Simulation summary

With r²SCAN, we obtain for Br migration by the interstitial mechanism in TiSi2 (Cmcm) (at rest Br takes a site of Si and pushes that atom out, at the highest saddle for diffusion within the (010) plane, Br next to 8 Si and 2 Ti, host Si displaced off the lattice sites) a shortest Br-Si distance of 2.47 Å, a shortest Br-Ti distance of 2.50 Å, a distance of Br from the nearest ideal Si site (a vacated one) of 1.25 Å and a length of Br's hop of 2.03 Å.
With transition-state theory with Eckart tunneling on ωB97M-V//ωB97X-D3(BJ), we obtain for the gas-phase protolysis TaH2Cp2I + HI → TaHCp2I2 + H2 (remark: this method missed its lab check on rates) a log10 of the rate constant in cm³ molecule⁻¹ s⁻¹ (100 °C, high-pressure limit) of -17.5, a log10 of the rate constant in cm³ molecule⁻¹ s⁻¹ (200 °C, high-pressure limit) of -16.5, a log10 of the rate constant in cm³ molecule⁻¹ s⁻¹ (300 °C, high-pressure limit) of -15.8 and a log10 of the rate constant in cm³ molecule⁻¹ s⁻¹ (400 °C, high-pressure limit) of -15.3.
With r2SCAN+rVV10 with HSE06 band edges, we obtain for $\mathrm{Fe_{Al}}$ in tetragonal AlGaSb$_2$ (P$\bar{4}$m2) (atomically ordered alloy, each species in equilibrium with its pure elemental phase) (remark: not checked against measurements) a formation energy with Fermi level in mid gap of 1.77 eV and a most stable charge with Fermi level in mid gap of -1 e.
Calculations on the $\mathrm{Zn_{In}}$-$\mathrm{V_{In}}$ associate in bixbyite indium(III) oxide (6-fold O-coordinated In site (mean distance 2.18 Å) and 6-fold O-coordinated In site (mean distance 2.19 Å), total magnetic moment 0 μB for q = -2 and 1 μB for q = -3, metastable configuration for q = -2) with HSE06 (remark: one charge is never the lowest (negative U); a lower electronic state was found; the pair isn't bound at some charges; one vibration describes it poorly; from an extrapolated curve; such values missed their lab check) yield a Huang Rhys factor (charge -3, from the geometry of charge -2) of 120.
With CCSD(T)//ωB97X-D3(BJ), we obtain for the homogeneous gas-phase protolytic reaction between SiHCl$_3$ and CH$_3$C(O)OH producing SiHCl$_2$OC(CH$_3$)(O) and HCl a reaction enthalpy at 298 K of -5.4 kJ/mol.
Calculations on the $\mathrm{Ta_{Zr}}$-$\mathrm{H_{i}}$ associate in baddeleyite (zirconium dioxide) (charge -1, spin 1/2, about C1 symmetry, nucleus: Ta with 1 H at 1.81 Å and 7 O at 2.07 to 2.32 Å, part of the defect and with the most spin) with HSE06 yield a net spin on the atom (in its Voronoi cell) of 0.683 electrons, a net s spin on the atom (in its PAW sphere) of 0.077 electrons, a net p spin on the atom (in its PAW sphere) of 0.001 electrons, a net d spin on the atom (in its PAW sphere) of 0.681 electrons and a net f spin on the atom (in its PAW sphere) of 0.001 electrons.
Calculations on $\mathrm{Cr_{Mg}}$ in MgO (magnesia) (charge 0, spin 2, about D4h symmetry, nucleus: Cr with 6 O at 2.07 to 2.20 Å, part of the defect and with the most spin) with HSE06 (remark: transition-metal guests' couplings missed their lab check; the orbital term is left out, and may be large) yield an isotropic ⁵³Cr hyperfine coupling a of 32.8 MHz and an axial ⁵³Cr hyperfine coupling b (A∥ = a + 2b) of 6.95 MHz.
Calculations on an In adatom on Zr(0001) with r2SCAN+rVV10 (remark: this method missed its lab check on metal adatoms; the slab's magnetism may be an artefact) yield an adsorption energy from the free atom (negative if bound) of -3.195 eV.
Calculations on the reaction Ti(NMe2)4 → Ti(NMe2)3* + NMe2* (dissociative adsorption) on pristine InP(110) surface (in-plane supercell area 1.47 nm²) with r2SCAN+rVV10 (remark: not checked against measurements) yield an adsorption energy before reaction (negative if bound) of -1.63 eV, a reaction energy (from the separated reactants to the product) of -1.10 eV and a reaction energy (from the separated reactants to the product, at the best site found) of -1.16 eV.
Calculations on an In atom (with a share of the trapped electrons; neighbours O at 2.07, 2.13 and 2.21 Å; nearest metal In at 2.84 Å; 1.78 Å from the defect) at an O vacancy with one H 4.2 Å away (charge -1; as H on metal; the missing O was bonded to 2 In and 1 Zn; the metals nearest to the vacant site are In at 1.6 Å, In at 1.8 Å, Zn at 2.2 Å, Zn at 2.6 Å and In at 3.4 Å) in amorphous InGaZnO4 of low density (5.24 g/cm³) with r²SCAN (remark: not checked against measurements; a learned potential made the glass; metals trap two of the electrons, and in HSE06 such forms are almost never as stable as charge +1; without the cell's charged background, about 0.2 eV higher per unit of positive charge; with the core hole its sign may differ) yield an initial-state In 1s binding-energy shift (relative to its element's mean in the defect-free film) of 0.44 eV and an initial-state In 1s binding-energy shift (relative to the same atom without the defect) of 0.05 eV.
With r²SCAN, we obtain for an O atom (bonded to 2 Ga and 1 Zn; 2.89 Å from the defect) at an O vacancy holding one H (charge -1; as H on metal; the missing O was bonded to 2 Ga and 2 Zn; nearest metals Zn at 1.8 Å, Zn at 2.2 Å, Ga at 2.7 Å, Ga at 3.1 Å and Ga at 3.4 Å) in amorphous mixed oxide of indium, gallium and zinc in the atomic proportions 1:3:6 (remark: such values missed their lab check; a learned potential made the glass; it may ionize in a larger cell; metals trap two of the electrons, and in HSE06 such forms are almost never as stable as charge +1) a quadrupole coupling C_Q of ¹⁷O of 5.10 MHz and a field-gradient asymmetry η of 0.78.
Calculations on the $\mathrm{Li_{Ga}}$-$\mathrm{Sc_{Ga}}$ associate in GaN (gallium(III) nitride) (charge 0, spin 1, about Cs symmetry, nucleus: Ga with 4 N at 1.93 to 1.95 Å, 1.95 Å from the atom with the most spin, mean of 2 alike) with r2SCAN on HSE06 geometries yield a quadrupole coupling eQVzz/h of ⁶⁹Ga of 11.9 MHz and a net spin on the atom (in its Voronoi cell) of -0.007 electrons.